DFT results

compound & space group & system & theory & remark & result \\
\hline
RuB$_{144}$O$_{23}$ & #156 & - & r2SCAN & - & volumetric mass density 2.73 g/cm^3; energy relative to competing phases 26 meV atom⁻¹; crystal binding energy relative to isolated atoms 6.40 eV/atom \\
CaPaF6 & Fm-3m & (100) surface & r2SCAN & may be polar & E$_{surf}$ 0.9 J m⁻² \\
Ni3Ge3V2O12 & I212121 & - & r²SCAN+U & - & ΔE$_{f}$ -1.9 eV/atom \\
KThPa2O3N3 & C2/m & - & HSE06 & - & calculated band gap 3.0 eV \\